First-principles data

crystal  symmetry  theory  result
LiCa3RuO6  R-3c  HSE06 with independent particles  Abbe number on HSE06's bands 7.7; electronic permittivity by independent particles on HSE06's bands 4.46; absorption coefficient at 193 nm on HSE06's bands 34.36 per μm
GaSiO3  P-31m, No. 162  HSE06 with independent particles  Abbe number on HSE06's bands 45.6; electronic permittivity by independent particles on HSE06's bands 3.08; absorption coefficient at 248 nm on HSE06's bands 0 per μm